DFT results

- LaF₃ (bulk) (P-3c1), etch reaction LaF3(s) + Hacac(g) → LaF2(acac)(g) + HF(g): RPBE//r²SCAN+rVV10 (remark: only r2SCAN+rVV10 has a lab check's verdict) total reaction energy per atom removed 2.15 eV
- wurtzite-type AlN with magnesium substituted on 8.33% and zirconium on 8.33% of the cation sites, (0001) film at 0% biaxial strain, one quasi-random Al40Mg4Zr4N48 cell, single domain: GGA-PBEsol (remark: the same calculation in r2SCAN+rVV10 missed its lab check) d33,eff of a clamped film along the film normal 7.27 pm/V
- the reaction Ir(MeCp)(cod)(g) + 127/8 O2(g) → Ir(s) + 14 CO2(g) + 23/4 H2(g) + 15/4 H2O(g), cod: 1,5-cyclooctadiene: RPBE//rev-vdW-DF2 (remark: this method missed its lab check, putting depositions too far uphill) E_elec(products) − E_elec(reactants) -63.54 eV, reaction Gibbs energy at 200 °C with all gaseous species at partial pressures of 1 bar -68.05 eV, reaction Gibbs energy at 300 °C with all gaseous species at partial pressures of 1 bar -68.85 eV, reaction Gibbs energy at 400 °C with all gaseous species at partial pressures of 1 bar -69.68 eV
- the aqueous cleavage of the Si-C bond of SiF3-CH3 (a cluster model of a low-k organosilicate) by OH⁻, 6 further explicit waters, etchant at 1 mol/L, associative path: ωB97M-V/C-PCM//B3LYP-D4 (remark: this method missed its lab check) Gibbs energy of activation at 25 °C taken as the largest increase from the reactants or any preceding minimum 140.1 kJ mol⁻¹, log10(k_Eyring/s⁻¹) per bond at 25 °C with 1 mol/L etchant -11.8
- MoOF₂ adsorbed on the Mo (321) facet: detailed balance with unit sticking on r²SCAN+rVV10//rev-vdW-DF2 (remark: the same calculation in rev-vdW-DF2 missed its lab check on binding energies; some starts fell apart, so it may be short-lived) log10(kd/s⁻¹) for desorption at 200 °C -41.8, log10(kd/s⁻¹) for desorption at 300 °C -31.2, log10(kd/s⁻¹) for desorption at 400 °C -23.8
- methylated amorphous SiO2 (a model of SiOCH), with 2.8 Si-CH3 and 1.4 OH per nm², carrying the product of O-H* + Ru(cymene)(chd) → O-Ru(cymene)(chd·H)*, H2 adsorbed, 1.45 nm² cell: transition-state theory on ωB97M-V//r²SCAN+rVV10 (remark: not checked against measurements; one patch of a glass that a learned potential made; the slab may have a lower form) Arrhenius activation energy Ea,des for desorption of the intact molecule, T = 250 °C 0.01 eV, log10 of the molecular desorption rate constant in s⁻¹ at 150 °C 12.8, log10 of the molecular desorption rate constant in s⁻¹ at 250 °C 12.8, log10 of the molecular desorption rate constant in s⁻¹ at 350 °C 12.8, log10 of the molecular desorption rate constant in s⁻¹ at 450 °C 12.8
- ferroelectric lithium tantalate (R3c, No. 161), Znᵢ defect: r²SCAN (remark: the guest may have taken a host atom's site) Bader charge of the Zn atom in charge state +2 1.38 e
- an O vacancy in amorphous In2O3, 180-atom sample no. 4, Fermi level at the conduction band minimum, against ½O2: HISS (remark: a learned potential made the glass; not checked against measurements) formation energy at the most stable site in charge state +2 1.99 eV
- the reaction cyclo[C(CH(CH3)2)CH(O)CHC(CH2)CHCH]* + O* → cyclo[C(C(CH3)2)CH(O)CHC(CH2)CHCH]* + OH* on Ru(0001): optB88-vdW//rev-vdW-DF2 (remark: the same calculation in rev-vdW-DF2 missed its lab check) barrier height from the separately adsorbed reactants 1.65 eV
- bare Cu(111), reaction [C4H9O3P]H* + MoCl5 → [C4H9O3P]MoCl4* + HCl at a full inhibitor layer of butylphosphonic acid (bound by BuPO3H2 → PC4H10O3* + ½ H2; 5.4 per nm²), 1.48 nm² cell: rev-vdW-DF2//r²SCAN+rVV10 (remark: not checked against measurements; from a constrained structure, not a true saddle; the adsorbed precursor is ionized, so this holds only at about one per cell) reaction barrier from the adsorbed state 3.82 eV
- wet-etch step in which OH⁻(aq) breaks the Ge-Ge bond of GeH(SiH₃)₂-GeH₃ (cluster model of SiGe), 3 further explicit waters, etchant at 1 mol/L, direct path with no adduct: r²SCAN-D4/SMD//B3LYP-D4 (remark: this method missed its lab check; the change with temperature is unreliable; ωB97M-V's barriers for Ge and SiGe are far above those from measured etch rates) log10(k_Eyring/s⁻¹) per bond at 80 °C with 1 mol/L etchant -3.5
- a-InGaZnO₄ obtained at a quenching rate of 270 K ps⁻¹, Ga atom (bonded to 4 O; 2.89 Å from the defect) at an O vacancy holding one H (charge +1; as H on metal; the missing O was bonded to 2 In, 1 Ga and 1 Zn; nearest metals In at 2.0 Å, Zn at 2.2 Å, In at 2.8 Å, Ga at 3.3 Å and Ga at 3.5 Å): HSE06 on r²SCAN geometries (remark: such values missed their lab check; a learned potential made the glass; includes a lasting rearrangement of the glass) quadrupole interaction constant C_Q of the ⁷¹Ga nucleus 10.4 MHz
- HCOOH adsorbed on the Rh (211) facet: RPBE//rev-vdW-DF2 (remark: the same calculation in rev-vdW-DF2 missed its lab check on binding energies) harmonic Gibbs free energy of adsorption at 10 Pa and 200 °C 0.80 eV, harmonic Gibbs free energy of adsorption at 10 Pa and 300 °C 1.04 eV, harmonic Gibbs free energy of adsorption at 10 Pa and 400 °C 1.28 eV
- HCl-induced splitting of Si(OH)F₂-OSiH₃ (SiO₂ model cluster) at its Si–O bond under aqueous conditions, 3 further explicit waters, etchant at 1 mol/L, its parts already together, associative path: ωB97M-V/C-PCM//B3LYP-D4 (remark: this method missed its lab check; the change with temperature is unreliable) log10(k_Eyring/s⁻¹) per bond at 80 °C with 1 mol/L pre-associated etchant -0.7
- Al (Fm-3m), Y on Al's site at the 1/2⟨110⟩ edge dislocation, Burgers vector 1/2⟨110⟩, line along ⟨112⟩, glide plane (111), one defect per 9.8 Å of line: GGA-PBEsol bulk value of the shortest Y bond length 2.93 angstrom, Löwdin atomic charge on Y (bulk) -0.08 e
- 4H-SiC (P63mc), vacancy of Si next to interstitial H, 4H polytype, charge -1, C3v symmetry, atom: the defect's H, with 1 C as neighbours: r²SCAN (remark: the ground state's spin is unsure) Einstein frequency along the stiffest axis (all other atoms fixed) 2912 cm⁻¹, Einstein wavenumber along the intermediate principal axis (all other atoms fixed) 964 cm⁻¹, single-atom vibrational frequency in the softest direction with all other atoms frozen 957 cm⁻¹